DFT results

Calculations on germanium on the aluminum site (Ge$_{\mathrm{Al}}$) in MgAl in #166 (1 in 16) with PBEsol (remark: doubtful: it includes the strain energy of another functional's geometry) yield a substitution energy of -0.22 eV.
Calculations on cadmium on the rhenium site (Cd$_{\mathrm{Re}}$) in B20 rhenium monosilicide (1 in 16) with PBEsol yield a substitution energy of 2.45 eV.
With MACE-MPA-0 (machine-learned potential), we obtain for oxygen on the nitrogen site (O$_{\mathrm{N}}$) in Hf$_2$N$_2$S in #194 (1 in 12) a substitution energy of -2.13 eV.
With r2SCAN, we obtain for As substituting for Si (next to 4 Pd and 2 Pt) in PtPdSi2 in P4mm (1 in 16) (remark: doubtful: it includes the strain energy of another functional's geometry) a substitution energy of 1.16 eV.
With AM05, we obtain for In substituting for Mg in MgZnSi2O6 in R3 (1 in 4) (remark: doubtful: it includes the strain energy of another functional's geometry) a substitution energy of 5.77 eV.
Calculations on silver on the copper site (Ag$_{\mathrm{Cu}}$) in CuCd$_2$GaS$_4$ in #121 (1 in 5) with optB86b-vdW (remark: doubtful: it includes the strain energy of another functional's geometry) yield a substitution energy of 0.26 eV.
Calculations on Bi substituting for S in 2H-TaS2 in P63/mmc (1 in 16) with PBE+D3(BJ) yield a substitution energy of 2.22 eV.
With AM05, we obtain for chromium on the molybdenum site (Cr$_{\mathrm{Mo}}$) in Mo$_3$InSe$_3$ in #176 (1 in 12) (remark: doubtful: it includes the strain energy of another functional's geometry) a substitution energy of 0.27 eV.
Calculations on cadmium on the aluminum site (Cd$_{\mathrm{Al}}$) (site 2 of 2) in InGa$_2$Al$_5$N$_8$ in #111 (1 in 10) with PET-OMat-S (machine-learned potential) yield a substitution energy of 5.48 eV.
Calculations on arsenic on the sulfur site (As$_{\mathrm{S}}$) (next to 1 Cd and 3 Hg) in CdHgS$_2$ in #156 (1 in 18) with LDA (remark: doubtful: it includes the strain energy of another functional's geometry) yield a substitution energy of 1.74 eV.
Calculations on silicon on the antimony site (Si$_{\mathrm{Sb}}$) (site 5 of 5) in BiSb$_5$Se$_3$Te$_6$ in #1 (1 in 10) with r²SCAN+rVV10 yield a substitution energy of 0.99 eV.
With MACE-MPA-0 (machine-learned potential), we obtain for arsenic on the selenium site (As$_{\mathrm{Se}}$) in HfSeTe in #156 (1 in 9) (remark: doubtful: it includes the strain energy of another functional's geometry) a substitution energy of 1.62 eV.